According to r2SCAN+U+rVV10, CoB2O3F(NO3) (R3) (remark: the magnetic order is undecided) has a largest atomic moment of 2.61 μB, a magnetisation of 0.30 T and a lead of parallel spins over the best other order of 0.0 meV per magnetic atom.

According to a fit to the RPA's screening (on r2SCAN's bands), O'-form P2O5 has an inverse range of the screening of 1.43 Å⁻¹.

According to r2SCAN+rVV10, MgBeTe2 (No. 160) has a magnetic moment of 0.00 μB per atom.

According to r2SCAN+rVV10, AgCdGaTe3 (No. 8) has a calculated band gap of 0.30 eV.

According to DFT-r2SCAN, Ta2Mo2C3 (No. 166) has a shear modulus of 144 GPa and a Young's modulus of 372 GPa.

At the DFT-r2SCAN level, scheelite-type YVO4 shows a formation energy of -3.27 eV per atom.

At the r2SCAN+U level, Ni2TaO4 (P2/m) shows a bulk modulus of 100 GPa.

According to r2SCAN+rVV10, GeRu2O7 (No. 62) has a magnetic moment of 0.00 μB per atom.